Computed values

Ti6Nb3FeCo2 [Cmmm] by DFT (r2SCAN) (remark: doubtful) => polycrystalline transverse sound velocity 2.779 km s⁻¹, elastic Debye temperature θD 373.3 K
Hf3Zr3Ga2O2 [Cm] by SOGGA => electronic DOS in a window of about ±0.4 eV centered on the Fermi energy 0.531 states/eV per atom, formation energy referenced to the Cmcm phases of Zr3GaO and Hf3GaO 3.081 meV per atom
Sr5Au2O8 [I4/mmm] by DFT (r2SCAN) (remark: doubtful: two programs disagree under PBEsol) => heat of formation -2.23 eV atom⁻¹
(100)-oriented BaSrZnP2 surface [Cmc21], film thickness 8.5 Å by sX-LDA => ionization potential 3.49 eV
(10-10)-oriented Mg3La3Pt2Pd surface [P-62m], film thickness 19.8 Å by hybrid DFT (HSE06) => electron work function 2.68 eV
LaAg3Zn2 [P63/mmc], (10-10) surface, 11.8 Å film by r2SCAN+SOC (remark: doubtful: it includes the strain energy of another functional's geometry) => γ_surf 1.07 J/m²
MoAl4 [Cm], Ga atom occupying an Al lattice site (Ga_Al) (site 6 of 7), 1 out of 24 by DFT (r2SCAN) => substitution energy E_sub 0.04 eV
Ba2Ag [I4/mmm] by hybrid DFT (HSE06) (remark: doubtful: it includes the strain energy of another functional's geometry) => heat of formation -0.16 eV atom⁻¹
(100)-oriented Bi2SSe2 surface [Pnma], film thickness 11.5 Å by hybrid DFT (HSE06) => EA 4.16 eV
(10-10)-oriented Ti2Co3Ge surface [P63/mmc], film thickness 12.5 Å by HISS (remark: doubtful: it includes the strain energy of another functional's geometry) => γ_surf 2.74 J/m²
RuCoCu2Al6 [P3m1], neutral Cu vacancy (next to 8 Al and 3 Ru), 40-atom cell by r2SCAN+SOC => electronic DOS in a window of about ±0.4 eV centered on the Fermi energy 0.403 states/eV per atom
(11-20)-oriented CuSiAsS surface [R3m], film thickness 9.4 Å by HISS (remark: doubtful: it includes the strain energy of another functional's geometry) => γ_surf 0.71 J/m²
KPdH [Cmcm] by vdW-DF2 (remark: doubtful) => hole eff. mass (directional harmonic avg.) 1.415 m₀
Ni2AuZn [Pmmn] by DFT-PBEsol => lowest zone-center optical phonon frequency (negative if imaginary) 73.92 cm-1
NbSn3S8 [P2/m], 2D form, 1 ML by HSEsol (remark: doubtful: the cells may differ in a second way, such as a distortion that only some of them made, so their differences needn't come from the stated change) => electronic DOS in a window of about ±0.2 eV centered on the Fermi energy 0.129 states/eV per atom
(100)-oriented Ba2CaS3 surface [Immm], film thickness 8.6 Å by hybrid DFT (HSE06) => ionization potential 4.61 eV
Tl2GeS3 [P-1], Nb atom occupying a Ge lattice site (Nb_Ge), 1 out of 6 by rVV10 => cell spin magnetic moment 1 μB, largest local spin magnetic moment μ_spin 0.382 μB
WO3 [P63/mcm], Cl atom occupying an O lattice site (Cl_O) (next to 1 W), 1 out of 18 by AM05 (remark: doubtful: it includes the strain energy of another functional's geometry) => substitution energy E_sub 1.66 eV
ZrPt2Se5Te [Cm] by rVV10 => heat of formation -0.56 eV atom⁻¹
(100)-oriented Na2LiPSe4 surface [I-4], film thickness 10.7 Å by r2SCAN+D3(BJ) => EA 3.75 eV
Co3GaAl3 [R-3m], Pb atom occupying a Ga lattice site (Pb_Ga), 1 out of 4 by DFT-PBEsol => cell length a 8.045 Å, lattice parameter c 4.896 Å, doped-site bond distance d_avg, averaged over the 6 nearest neighbours 2.540 Å, relative change in volume per atom 2.853 %
LaNi4Si2 [I4/mcm], (101) surface, 10.3 Å film by DFT-PBEsol => γ_surf 1.80 J/m²
K3Ir2O6 [R-3], neutral vacant Ir site (Va_Ir) (site 1 of 3), 44 atoms per supercell by DFT (r2SCAN) => cell spin magnetic moment 3 μB
BaSr2RhO5 [Immm], In atom occupying a Rh lattice site (In_Rh), 1 out of 4 by hybrid DFT (HSE06) => electronic DOS in a window of about ±0.4 eV centered on the Fermi energy 0.060 states/eV per atom, spin polarization around the Fermi energy -97.27 %, cell spin magnetic moment 4 μB, largest local spin magnetic moment μ_spin 1.096 μB